| Formula | Symmetry | System | Method | Remark | Energy of substitution [eV] |
|---|---|---|---|---|---|
| TiO$_2$-II | - | P substitutional on O, 1 in every 16 substituted | PBEsol | - | 6.32 |
| ordered Mg$_{0.5}$Cd$_{0.5}$S | R3m | Br substitutional on S (next to 1 Cd and 3 Mg), 1 in every 14 substituted | PBEsol | - | 1.23 |
| NiZnAl$_4$ | I422 | Cu substitutional on Ni, 1 in every 4 substituted | LDA | doubtful: it includes the strain energy of another functional's geometry | 0.90 |
| LiAg$_3$O$_2$ | Ibam | Cd substitutional on Li, 1 in every 4 substituted | PET-OMat-S (machine-learned potential) | - | 2.20 |
| SrLaGaO$_4$ | I4mm | Si substitutional on Ga, 1 in every 5 substituted | PBEsol | - | -0.90 |
| cubic Laves phase TaCo$_2$ | - | Zr substitutional on Ta, 1 in every 8 substituted | LDA | doubtful: it includes the strain energy of another functional's geometry | -0.11 |
| MoSiC2 | P3m1 | Nb substituting for Mo (site 1 of 2), 1 in 8 | PBEsol | - | -0.57 |
| HfTi$_2$VO$_8$ | Cmm2 | Cr substitutional on Ti (site 2 of 2), 1 in every 4 substituted | r²SCAN | - | 2.90 |
| Ti$_5$Ge$_3$ | P6$_3$/mcm | Ta substitutional on Ti (8-fold site), 1 in every 20 substituted | RPBE | doubtful: it includes the strain energy of another functional's geometry | 0.54 |
| NiCuSi | F-43m | Au substituting for Cu, 1 in 8 | PBEsol | - | 0.34 |
| CaZrO$_3$ | P3m1 | Hf substitutional on Zr, at a (0001) biaxial strain of +2% (ordered structure's axes), site fraction 1/6 | LDA | doubtful | -0.23 |
| HgAlInS$_2$Se$_2$ | C2 | Sb substitutional on Hg, 1 in every 5 substituted | PET-OMat-S (machine-learned potential) | - | 0.87 |